First-principles data

Q: What does PET-MAD-S 1.6 (machine-learned potential) give for AgLaSbF (P4/nmm) (remark: without LO-TO splitting)?
A: The highest zone-center phonon frequency is 239 cm-1.

Q: What does SG4 give for In3KAs2Se2 (P-4m2) (remark: without LO-TO splitting)?
A: The highest zone-center phonon frequency is 226 cm-1.

Q: What does PBEsol give for MgIn2SnN4 (Pmm2) (remark: without LO-TO splitting)?
A: The highest zone-center phonon frequency is 644 cm-1.

Task: estimate the MACE-MPA-0 (machine-learned potential) result for LuSiNO2 (Imma) (remark: without LO-TO splitting).
Answer: highest zone-center phonon frequency 857 cm-1

Q: What does AM05 give for CsClF6 (R-3m) (remark: without LO-TO splitting)?
A: The highest zone-center phonon frequency is 619 cm-1.

Task: estimate the PET-OMat-S (machine-learned potential) result for Cu3Al4Co (P3m1) (remark: without LO-TO splitting).
Answer: highest zone-center phonon frequency 369 cm-1

Task: estimate the PET-OMat-S (machine-learned potential) result for Ga2MnPO8 (Cmmm) (remark: without LO-TO splitting).
Answer: highest zone-center phonon frequency 777 cm-1

Task: estimate the PET-MAD-S 1.6 (machine-learned potential) result for Al2In2PbSrTe8 (P422) (remark: without LO-TO splitting).
Answer: highest zone-center phonon frequency 322 cm-1

Task: estimate the SevenNet-l3i5 (machine-learned potential) result for Sc2YS (R-3m) (remark: without LO-TO splitting).
Answer: highest zone-center phonon frequency 220 cm-1

Q: What does rVV10 give for tetragonal CHN (at 0.5 gigapascals) (remark: without LO-TO splitting)?
A: The highest zone-center phonon frequency is 3104 cm-1.

Q: What does MACE-MPA-0 (machine-learned potential) give for CuInCsSe2 (Cmme) (remark: doubtful: it relaxed to a cell whose proportions differ from the given one's by over 8%; without LO-TO splitting)?
A: The highest zone-center phonon frequency is 160 cm-1.

Task: estimate the SevenNet-l3i5 (machine-learned potential) result for CaF2-type NiSi2 ((001) in-plane biaxial strain of +1.5%) (remark: without LO-TO splitting).
Answer: highest zone-center phonon frequency 299 cm-1

Task: estimate the PET-OMat-S (machine-learned potential) result for Cd2ZnC10N4O8H14Cl4 (P-1) (remark: without LO-TO splitting).
Answer: highest zone-center phonon frequency 3412 cm-1

Task: estimate the PET-OMAD-S (machine-learned potential) result for Ti5Nb4Ir (P4/mmm) (remark: without LO-TO splitting).
Answer: highest zone-center phonon frequency 282 cm-1

Q: What does BEEF-vdW give for CdHg2Te3 (P-3m1) (remark: without LO-TO splitting)?
A: The highest zone-center phonon frequency is 93 cm-1.

Q: What does HSE06 give for β-V2Mn2O7 ((001) in-plane biaxial strain of -0.8%) (remark: without LO-TO splitting)?
A: The highest zone-center phonon frequency is 938 cm-1.